First-principles data

Formula & Space group & Case & Method & Remark & Result \\
\hline
indium zinc oxide (amorphous, 1 In per 2 Zn) & - & O atom (bonded to 2 In and 1 Zn; to 2 In and 2 Zn without the defect; 2.70 Å from the defect) at an O vacancy holding two H (charge 0; as two H on metals; the missing O was bonded to 2 In and 1 Zn; nearest metals Zn at 1.8 Å, In at 1.9 Å, In at 2.4 Å, In at 3.1 Å and Zn at 3.6 Å) & r2SCAN meta-GGA & such values missed their lab check; a learned potential made the glass & ¹⁷O C_Q 4.61 MHz; η$_Q$ 0.89 \\
the reaction Ru(chd)(CO)3* → Ru(CO)3* + chd* on Al-terminated RuAl(100) precovered with 14.9 Al per nm² & - & 1.61 nm² cell, chd: 1,3-cyclohexadiene & harmonic transition-state theory on r2SCAN+rVV10//rev-vdW-DF2 & the same calculation in rev-vdW-DF2 missed its lab check on clean surfaces' barriers; the surface itself rearranges; the layer is metastable; DFT didn't follow the whole path; may be too fast, as any rise to the separated fragments isn't counted & log10(k$_f$/s⁻¹) at 200 °C 9.3; log10(k$_f$/s⁻¹) at 300 °C 9.7; log10(k$_f$/s⁻¹) at 400 °C 10.0 \\
FSG (SiOF) with 7 at.% F (modeled as Si$_{36}$F$_8$O$_{68}$) & - & reaction Si-O + H2S → Si-SH + H-O of one molecule with one Si-O bond, one bond picked for low TS energy, r = 1.62 Å, attacked Si coordination: 1 F + 3 O, leaving O coordination: 2 Si, angle at leaving atom: 122° & PBE0-D3(BJ) on r2SCAN+rVV10 geometries & not checked against measurements; the glass is a bond-switching model & initial-state energy (molecule next to the bond) referenced to the free gas and the bare glass -0.05 eV \\
clean Pt(111) & - & N atom (in C5H16NSi2; bonded to H and 2 Si, and to Pt of the surface) of reacted SiMe3(NHSiMe3) (split into C5H16NSi2 (on Pt) and CH3 (on Pt)), adsorption density 0.94 nm⁻² & r2SCAN ΔSCF on r2SCAN+rVV10 geometries & not checked against measurements; other products may be lower & core-level N 1s binding-energy shift (relative to N bonded to H and 2 Si in gaseous SiMe3(NHSiMe3), after adding the adsorbate-free surface's work function) 0.52 eV; initial-state part of the N 1s shift (relative to N bonded to H and 2 Si in gaseous SiMe3(NHSiMe3), after adding the adsorbate-free surface's work function) 3.34 eV; final-state (screening) part of the N 1s shift (relative to N bonded to H and 2 Si in gaseous SiMe3(NHSiMe3), after adding the adsorbate-free surface's work function) -2.82 eV \\
SiO$_2$(101) (α-cristobalite, 4.9 single silanols/nm²) & - & band of the Si-O stretch of O bonded to Mo and Si (mixed with the symmetric Mo-O stretch of O bonded to Mo; Mo-O stretch of O bonded to Mo and Si; one mode per cell) at the reacting site after the step O-SiMe3* + MoO2Cl2 → O-MoO2Cl* + SiMe3Cl (earlier: SiMe3(NMe2) binds at O-H and loses NMe2 as HNMe2), slab model with a cell area of 1.6 nm² & GGA-PBEsol & such values missed their lab check in r2SCAN+rVV10; the product may have lower forms & ν̃_harm 1038 cm^-1 \\
SiH$_2$Cl$_2$* → SiH$_2$Cl* + Cl* on the Si-terminated TaSi$_2$(10$\bar{1}$2) surface with 7.9 CH$_3$O/nm² preadsorbed & - & periodic surface cell of 1.53 square nanometres & RPBE//rev-vdW-DF2 & the layer has a lower arrangement that the search missed; the saddle has no imaginary mode on a rigid slab; the surface itself rearranges; counts from the reactant's rearranged layer; the top may be too high, as its layer is in a higher form than the reactant's; the search may have missed a lower arrangement of the layer; may include a further rebuilding of the surface; a lower path, on which other bonds change too, may exist; the barrier may be too low, as DFT didn't follow the whole path; it binds differently on the clean surface & E$_{TS}$(covered) − E$_{TS}$(clean), both relative to the gas phase 2.15 eV \\
vapor-phase conversion of Ir(CH$_2$CHCH$_2$)(CO)$_2$ into IrH(CH$_2$CHCH$_2$)I(CO)$_2$ via HI oxidative addition & - & - & transition-state theory with Eckart tunneling on PBE0-D3(BJ)//ωB97X-D3(BJ) & the same calculation in ωB97M-V missed its lab check on rates; overstated, as the saddle lies below the reactants; may be far slower at low pressure & base-10 logarithm of the limiting high-pressure rate constant k$_∞$ in cm³ molecule⁻¹ s⁻¹ at 100 °C -10.3; base-10 logarithm of the limiting high-pressure rate constant k$_∞$ in cm³ molecule⁻¹ s⁻¹ at 200 °C -11.0; base-10 logarithm of the limiting high-pressure rate constant k$_∞$ in cm³ molecule⁻¹ s⁻¹ at 300 °C -11.5; base-10 logarithm of the limiting high-pressure rate constant k$_∞$ in cm³ molecule⁻¹ s⁻¹ at 400 °C -11.8 \\
a shorted capacitor of polar (Pca21) Hf0.5Zr0.5O2 (001) between W(110) electrodes & - & 8 cation planes thick, ordered alloy, bcc W strained to fit the film, abrupt single-domain model, polarization counted from cubic fluorite, with Ru in place of the metal of the electrode's first plane at its top interface, at the bottom electrode & PBEsol on r2SCAN+rVV10 geometries & the same calculation in r2SCAN+rVV10 missed its lab check; an electrode reconstructed; includes any change in the interface's bonding & electron barrier with polarization pointing away from the electrode minus that with it pointing toward the electrode -0.40 eV \\
clean Rh(111) & - & F atom (bonded to Ta; one of 3 alike) of intact adsorbed TaF5, adsorption density 1.01 nm⁻² & RPBE ΔSCF on r2SCAN+rVV10 geometries & not checked against measurements & ΔE$_B$(F 1s) + Φ(adsorbate-free surface), relative to the average over 5 F bonded to Ta in gaseous TaF$_5$ -3.57 eV \\
rhombohedral LiNbO$_3$ (10$\bar{1}$1) surface & R3c, No. 161 & LiNbO$_3$-type, stepped cut, 16.9 Å slab, 5.50 × 9.11 Å cell with a 94° angle, one face, O 0.91 Å deeper than the outermost atom & r2SCAN meta-GGA & may depend on the slab's thickness; the slab may have begun to change phase, so it may depend on the thickness & net Bader charge -1.25 e; shortest O-Nb interatomic distance 1.89 angstrom \\
monoclinic (P21/c) Hf0.5Zr0.5O2 with La on 12.5% of the cation sites and F on 6.25% of the anion sites & - & stress-free, one quasi-random Hf14Zr14La4O60F4 cell & r2SCAN+rVV10 & not checked against measurements & K$_{VRH}$ 190 GPa; G$_{VRH}$ 80 GPa \\
W(110), with half a layer of O in threefold hollows (2×1) & - & band of the skeletal bend at N bonded to two C and two W (mixed with the rock of CH3 bonded to N; symmetric W-N stretch of N bonded to two C and two W; the higher in wavenumber of 2 such; one mode per cell) at the reacting site after the step SiMe3(NMe2) → SiMe3* + NMe2*, 1.1 nm² cell & r2SCAN+rVV10 & not checked against measurements; the product may have lower forms & IR intensity per cell from the dynamic dipole normal to the surface 0.2 km/mol \\
AlN & - & zinc–beryllium complex (Zn$_{Al}$–Be$_{Al}$), charge +1, spin 3/2, about Cs symmetry, nucleus: Al with 4 N at 1.87 to 1.92 Å, 3.79 Å from the atom with the most spin, mean of 2 alike & HSE06 hybrid DFT & a lower, rearranged state exists; a state with opposed spins is lower; the ground state is unsure & ²⁷Al C$_Q$ 4.11 MHz; quadrupolar asymmetry parameter η$_Q$ 0.58; Voronoi spin population of the atom -0.003 electrons; atomic s spin population ρ$_s$ (PAW sphere) -0.003 electrons; atomic p spin population ρ$_p$ (PAW sphere) -0.004 electrons; d-projected spin magnetization within the atom's PAW sphere 0.003 electrons \\
cubic WN & Pm$\bar{3}$m, No. 221 & zirconium-for-tungsten substitution & r2SCAN meta-GGA & - & Zr Bader charge 1.91 e; magnetic moment on the Zr atom 0 Bohr magnetons; Ω$_{rel}$ 5.1 Å³; shortest Zr-N interatomic distance 2.14 angstrom \\
added Mg atom in a-La$_2$Si$_2$O$_7$ & - & +2 charge state, Fermi level at the middle of the gap, averaged over supercells using the most stable site in each & PBEsol on r2SCAN geometries & not checked against measurements; a learned potential made the glass; the glass settled further in some cells & E$_{sol}$ (ref. bulk Mg) -3.42 eV; dissolution energy with respect to a free Mg atom -5.14 eV \\
amorphous InGaZnO4 & - & O atom (neighbours Ga at 1.85 Å (which has 4 O), Zn at 2.01 Å (2 O), In at 2.11 Å (5 O); 3.26 Å from the defect) at an O vacancy with one H 2.2 Å away (charge -1; as H on metal; the missing O was bonded to 1 Ga and 2 Zn; the metals nearest to the vacant site are Zn at 1.6 Å, Ga at 1.7 Å, Zn at 1.7 Å, Zn at 2.7 Å and Zn at 3.3 Å) & r2SCAN meta-GGA & not checked against measurements; a learned potential made the glass; it may ionize in a larger cell; metals trap two of the electrons, and in HSE06 such forms are almost never as stable as charge +1; without the cell's charged background, about 0.2 eV higher per unit of positive charge; with the core hole its sign may differ & O 1s XPS binding energy shift (initial-state approximation) referenced to the mean of all O sites in the defect-free film -0.02 eV; initial-state ΔBE(O 1s) vs. the same atom without the defect -0.91 eV \\